DFT results

| crystal | space group | functional | remark | result |
|---|---|---|---|---|
| orthorhombic Zn3AuBa4 | Pmm2 | DFT (r2SCAN) | - | ε′(633 nm) -8.3; imaginary permittivity ε″ at 633 nm 13 |
| tetragonal Rh4Zr3Hf | P4/mmm | DFT (r2SCAN) | - | d_NN(Hf–Rh) 2.79 Å; d_NN(Zr–Rh) 2.83 Å |
| rhombohedral SnIn4CaS8 | R3m | r2SCAN+rVV10 | - | ratio of absorption cross-section to particle volume for a small sphere suspended in water at wavelengths of 400 to 700 nm 3.3 μm²/μm³; ratio of absorption cross-section to particle volume for a small sphere suspended in water at wavelengths of 700 to 1350 nm 1.6 μm²/μm³ |
| rhombohedral BiSnAs2 | R-3m | r2SCAN+rVV10 | - | E_f -0.03 eV/atom |
| Au6Ga2Sn | C2/m | DFT (r2SCAN) | - | average volume per atom 19.2 Å³ per atom |
| orthorhombic ScCuCaSe3 | Cmcm | DFT (r2SCAN) | - | Cu quadrupolar coupling magnitude 5.24 MHz; highest pure quadrupole resonance frequency of copper 2.63 MHz; principal EFG component V_zz at the Sc site 1.00 ×10²¹ V/m²; η_Q(Sc) 0.07; Sc quadrupolar coupling magnitude 5.33 MHz; highest pure quadrupole resonance frequency of scandium 1.14 MHz |
| monoclinic VAsO4 | P2_1/c | DFT (r2SCAN) | - | number of 2p electrons per oxygen atom in filled states 5.0; oxygen 2p band centre (filled states only, valence band top at zero) -4.89 eV |
| monoclinic Zn3Cu5Y4 | Pm | DFT (r2SCAN) | - | E_f -0.32 eV/atom |
| HfNbC2 | R-3m | DFT (r2SCAN) | - | number of 5d electrons per hafnium atom in filled states 2.8; number of 4d electrons per niobium atom in filled states 3.8; number of 2p electrons per carbon atom in filled states 3.3; band center ε_2p − E_F of occupied C states -3.90 eV |
| rhombohedral PbCr3B4O12 | R32 | r2SCAN+U | - | Fermi-level DOS projected onto Pb 6s orbitals (per eV per Pb atom) 0.021; Fermi-level DOS projected onto Pb 6p orbitals (per eV per Pb atom) 0.003; Fermi-level DOS projected onto Cr 3d orbitals (per eV per Cr atom) 0.13; Fermi-level DOS projected onto B 2p orbitals (per eV per B atom) 0.002; Fermi-level DOS projected onto O 2p orbitals (per eV per O atom) 0.034 |
| hexagonal AuCeGe | P6_3/mmc | DFT (r2SCAN) | - | total magnetic moment per atom 0.35 μ_B/atom |
| tetragonal AgCaSF | P4/nmm | hybrid DFT (HSE06) | - | calculated band gap E_g 2.32 eV |
| triclinic C26H34N2O4 | P1 | r2SCAN+rVV10 | - | number of 2p electrons per carbon atom in filled states 2.9; carbon 2p band centre (filled states only, valence band top at zero) -4.19 eV; number of 1s electrons per hydrogen atom in filled states 0.7; hydrogen 1s band centre (filled states only, valence band top at zero) -4.60 eV; number of 2p electrons per oxygen atom in filled states 4.4; oxygen 2p band centre (filled states only, valence band top at zero) -3.18 eV |
| orthorhombic UMnCsS3 | Cmcm | r2SCAN+rVV10 | - | E_f -1.59 eV/atom |
| monoclinic Zn6PdMg2 | C2/m | DFT (r2SCAN) | metallic, and in good metals electrons carry most of the heat | K/μ 2.96; longitudinal speed of sound 4.32 km/s; S-wave velocity V_S 2.08 km/s; average elastic wave velocity v_m 2.34 km/s; characteristic Debye temperature Θ 276 K; κ_L,min 0.74 W/mK |
| tetragonal Cu2AcGeSi | I4mm | DFT (r2SCAN) | - | average atomic basin volume of actinium from Bader analysis 23.6 Å3; average atomic basin volume of copper from Bader analysis 15.0 Å3; average atomic basin volume of germanium from Bader analysis 20.7 Å3; average atomic basin volume of silicon from Bader analysis 19.0 Å3 |